Simulation summary

At the HSE06, on the structure from r2SCAN+U, of the electrons alone, at long wavelengths level, normal spinel ZnFe2O4 shows an index of refraction (n) of 2.180 and a Δn of 0.000. Experiment gives it a refractive index of 2.36 (franklinite, at 589 nm).
According to r2SCAN, of the electrons alone, at long wavelengths, La2CuSbSe5 [#62] has an index of refraction (n) of 3.590 and a Δn of 0.332.
At the HSE06, on the structure from r2SCAN, of the electrons alone, at long wavelengths level, Cu(BF4)F [#14] shows an index of refraction (n) of 1.395 and a Δn of 0.050.
According to r2SCAN, of the electrons alone, at long wavelengths, W3O6(BO3)2 [#147] has an index of refraction (n) of 2.219 and a Δn of 0.515.
According to r2SCAN, of the electrons alone, at long wavelengths, AlSnPO6 [#149] has an index of refraction (n) of 1.923 and a Δn of 0.008.
At the HSE06, on the structure from r2SCAN+U, of the electrons alone, at long wavelengths level, ThVO3 [#62] shows an index of refraction (n) of 2.259 and a Δn of 0.018.
At the HSEsol, of the electrons alone, at long wavelengths level, Ga2AlAs3 [#5] shows an index of refraction (n) of 3.130 and a Δn of 0.004.
According to r2SCAN, of the electrons alone, at long wavelengths, Zn8Si18O41(BO3)2 [C2] has an index of refraction (n) of 1.545 and a Δn of 0.037.